{"formula": "surface reaction CH3CH2I_ads → CH2CH2I_ads + H_ads on Rh(111) with 9.9 × 10¹⁴ cm⁻² of preadsorbed F", "case": "simulation cell of 1.01 nm² in the surface plane", "xc": "rev-vdW-DF2", "remark": "not checked against measurements", "energy change of the surface reaction, each species adsorbed on its own [eV]": 0.52}
{"formula": "porous OSG (SiCOH) network of composition Si27C18O45H54 with three Si atoms for every two methyl groups", "case": "reaction Si-O + CH3OH → Si-OCH3 + H-O of one molecule with one Si-O bond, one representative site, d(Si–O) = 1.62 Å, ∠Si–O–Si = 150°, attacked Si bound to 3 O + 1 C, leaving O to 2 Si", "xc": "r²SCAN on r²SCAN+rVV10 geometries", "remark": "the same calculation in r2SCAN+rVV10 missed its lab check on reaction energies; the glass is a bond-switching model", "reaction energy relative to the gas-phase molecule and the pristine glass (negative = exothermic) [eV]": 0.36}
{"formula": "reaction TaH2Cp2* → TaH2(Cp)* + (Cp)* on N-terminated ε-TaN(10-11)", "xc": "rev-vdW-DF2", "remark": "this method puts whole depositions too far uphill; an adsorbate's ring lies on the surface, and has nearly left its metal", "energy change of the surface reaction, each species adsorbed on its own [eV]": -1.30}
{"formula": "reaction Ti(N(CH3)2)Cl* → TiCl* + N(CH3)2* on Si/Ti-terminated Ti5Si3(0001)", "xc": "r²SCAN+rVV10//rev-vdW-DF2", "remark": "this method puts whole depositions too far uphill; run without spin, with rev-vdW-DF2's change with spin added; the program warned about an electronic state", "energy change of the surface reaction, each species adsorbed on its own [eV]": -0.05}
{"formula": "SiH2I2* dissociation to SiH2I* and I* on the Ni/Si-terminated NiSi(111) surface at a preadsorbed PF3 coverage of 2.6 nm⁻²", "case": "simulation cell of 1.16 nm² in the surface plane", "xc": "r²SCAN+rVV10//rev-vdW-DF2", "remark": "not checked against measurements; it may split as it lands", "energy change of the surface reaction, each species adsorbed on its own [eV]": -1.78}
{"formula": "amorphous Hf2Si2O5N2 network", "case": "reaction Hf-N + HCl → Hf-Cl + H-N of one molecule with one Hf-N bond, at one 2.17 Å bond picked as typical, with the attacked Hf bonded to 3 N and 5 O, and the leaving N to 1 Si and 3 Hf at angles of 90°, 109° and 125° to the bond", "xc": "r²SCAN on r²SCAN+rVV10 geometries", "remark": "the same calculation in r2SCAN+rVV10 missed its lab check on reaction energies; a learned potential made the glass; other bonds change too; the search is unsure in glasses with a metal; the molecule falls apart with no barrier; the attacked bond doesn't fully break", "reaction energy relative to the gas-phase molecule and the pristine glass (negative = exothermic) [eV]": 1.85}
{"formula": "N(CH3)2_ads → CH3NCH2_ads + H_ads on silicon-terminated Mo5Si3(110)", "xc": "rev-vdW-DF2", "remark": "not checked against measurements", "energy change of the surface reaction, each species adsorbed on its own [eV]": -0.28}
{"formula": "elementary reaction TiF4(ads) + SiCl3(ads) → TiF3(ads) + SiCl3F(ads) on the Si/Ti-terminated (131) surface of C54-TiSi2 in the a < b < c setting", "xc": "r²SCAN+rVV10//rev-vdW-DF2", "remark": "this method puts whole depositions too far uphill", "energy change of the surface reaction, each species adsorbed on its own [eV]": 1.03}
{"formula": "hydroxylated wurtzite ZnO(10-10) with 3.0 terminal OH, 3.0 bridging OH and 3.0 H2O per nm²", "case": "reaction O-H* + Zr(NMe2)4 → O-Zr(NMe2)3* + HNMe2 (first ligand exchange), 1.34 nm² slab cell", "xc": "RPBE//r²SCAN+rVV10", "remark": "not checked against measurements", "E(separated products) − E(separated reactants) [eV]": -0.39, "ΔE_rxn from the separated reactants to the separated products, at the most favourable site found [eV]": -0.47, "energy change from separated reactants to products still adsorbed on the surface [eV]": 0.80, "E_des of the gaseous product [eV]": -1.19}
{"formula": "α-cristobalite SiO2(101) surface with 4.9 single silanol groups/nm²", "case": "reaction O-W(NtBu)2(NMe2)* + H → O-W(NtBu)2* + HNMe2 (ligand's removal by a hydrogen atom; following O-H* + W(NtBu)2(NMe2)2 → O-W(NtBu)2(NMe2)* + HNMe2; the grafted W is bonded to one O of the surface), periodic cell with a 1.63 nm² cross section", "xc": "HSE06-D3(BJ)//r²SCAN+rVV10", "remark": "not checked against measurements", "net energy change from isolated reactants to isolated products [eV]": -0.28, "relative energy of the adsorbed product state before desorption (separated reactants = 0) [eV]": -1.75, "desorption energy E_des of the gaseous product [eV]": 1.47}
{"formula": "cleavage of CH2N* into HCN* + H* on a D0₂₃ ZrAl3(110) slab terminated by Al", "xc": "RPBE//rev-vdW-DF2", "remark": "not checked against measurements", "energy change of the surface reaction, each species adsorbed on its own [eV]": 0.70}
{"formula": "surface step Pt(C2H5)F5* + H* → PtF5* + C2H6* on the (111) face of platinum", "xc": "RPBE//rev-vdW-DF2", "remark": "this method puts whole depositions too far uphill", "energy change of the surface reaction, each species adsorbed on its own [eV]": 0.33}
{"formula": "the reaction SiF3N(CH3)2* → SiF2N(CH3)2* + F* on Si-terminated HfSi(210) (axes b < c < a)", "xc": "RPBE//rev-vdW-DF2", "remark": "not checked against measurements", "energy change of the surface reaction, each species adsorbed on its own [eV]": -0.79}
{"formula": "amorphous silicon oxycarbide with 9% C and no H (modelled as Si42C10O64)", "case": "reaction Si-O + HBr → Si-Br + H-O of one molecule with one Si-O bond, mean over 3 typical bonds", "xc": "rev-vdW-DF2 on r²SCAN+rVV10 geometries", "remark": "the same calculation in r2SCAN+rVV10 missed its lab check on reaction energies; the glass is a bond-switching model; at some sites the attacked bond doesn't fully break", "reaction energy relative to the gas-phase molecule and the pristine glass (negative = exothermic) [eV]": 1.44}
{"formula": "reaction Ir(EtCp)(cod)* + H* → Ir(cod)* + EtCpH* on Ir(100)", "case": "EtCpH: 1-ethylcyclopentadiene, cod: 1,5-cyclooctadiene", "xc": "rev-vdW-DF2", "remark": "this method puts whole depositions too far uphill", "energy change of the surface reaction, each species adsorbed on its own [eV]": -3.25}
{"formula": "Al(CH3)3_ads → Al(CH3)2_ads + CH3_ads on CuAl2(001) (θ phase, Al termination, 6.8 preadsorbed I/nm²)", "case": "simulation cell of 1.46 nm² in the surface plane", "xc": "RPBE//rev-vdW-DF2", "remark": "this method puts whole depositions too far uphill; the surface itself rearranges", "energy change of the surface reaction, each species adsorbed on its own [eV]": 0.46}
{"formula": "the reaction CH3CCH* → CH2CCH* + H* on Co/Si-terminated CoSi2(110)", "xc": "RPBE//rev-vdW-DF2", "remark": "not checked against measurements", "energy change of the surface reaction, each species adsorbed on its own [eV]": 0.72}
{"formula": "elementary step CH3CH(CH3)NC(CH3)N* → CH3C(CH3)NC(CH3)N* + H* over Al/Ni-terminated NiAl(110) with 12.8 Al adatoms per nm²", "case": "simulation cell of 0.94 nm² in the surface plane", "xc": "optB88-vdW//rev-vdW-DF2", "remark": "not checked against measurements; the surface itself rearranges", "energy change of the surface reaction, each species adsorbed on its own [eV]": 1.06}
{"formula": "amorphous Y2Si2O7 network", "case": "reaction Y-O + NH3 → Y-NH2 + H-O of one molecule with one Y-O bond, one 2.26 Å Y–O bond picked for a low transition state and a low product, attacked Y bonded to 8 O, leaving O bonded to 1 Si and 2 Y at 98° and 141° to the bond", "xc": "PBE0-D3(BJ) on r²SCAN+rVV10 geometries", "remark": "the same calculation in r2SCAN+rVV10 missed its lab check on reaction energies; a learned potential made the glass; other bonds change too; the search is unsure in glasses with a metal; the attacked bond doesn't fully break", "reaction energy relative to the gas-phase molecule and the pristine glass (negative = exothermic) [eV]": -0.70}
{"formula": "hydroxylated hexagonal La2O3(0001), with 10.0 OH per nm²", "case": "reaction OH* + aniline → NHPh* + H2O (surface group's replacement), 1.20 nm² cell", "xc": "rev-vdW-DF2//r²SCAN+rVV10", "remark": "not checked against measurements", "ΔE_rxn from the separated reactants to the separated products, at the most favourable site found [eV]": 0.39}
{"formula": "reaction CHCC* → CH* + C2* on Al/Cu-terminated η2-CuAl(001) (axes b < c < a)", "xc": "rev-vdW-DF2", "remark": "not checked against measurements", "energy change of the surface reaction, each species adsorbed on its own [eV]": 0.53}
{"formula": "hydroxylated anatase TiO2(001) surface with a terminal OH density of 4.7 nm⁻²", "case": "reaction O-Ti(OiPr)3* → O-Ti(OH)(OiPr)2* + MeCH=CH2 (alkene elimination; following O-H* + Ti(OiPr)4 → O-Ti(OiPr)3* + iPrOH; the grafted Ti is bonded to one O and one OH of the surface), 1.28 nm² slab cell", "xc": "RPBE//r²SCAN+rVV10", "remark": "not checked against measurements", "ΔE to the non-interacting products (reaction energy) [eV]": 0.23, "reaction energy including product desorption, at the best site found [eV]": 0.50, "reaction energy to the adsorbed products, before desorption [eV]": 0.46, "E_des of the gaseous product [eV]": -0.23}
{"formula": "reaction Si3H8* → SiH3SiH2SiH2* + H* on Ni-terminated δ-Ni2Si(100) (axes b < a < c) precovered with 13.4 Si per nm²", "case": "simulation cell of 1.05 nm² in the surface plane", "xc": "r²SCAN+rVV10//rev-vdW-DF2", "remark": "not checked against measurements; the surface itself rearranges", "energy change of the surface reaction, each species adsorbed on its own [eV]": -1.89}
{"formula": "amorphous Ta3N5 network", "case": "reaction Ta-N + CH3OH → Ta-OCH3 + H-N of one molecule with one Ta-N bond, at one representative 2.09 Å Ta–N bond, attacked Ta coordinated by 5 N, leaving N by 4 Ta at 97°, 99° and 148° to that bond", "xc": "r²SCAN+rVV10", "remark": "this method missed its lab check on reaction energies; a learned potential made the glass; other bonds change too; the search is unsure in glasses with a metal; the molecule splits at another bond first; the attacked bond doesn't fully break", "reaction energy relative to the gas-phase molecule and the pristine glass (negative = exothermic) [eV]": 2.49}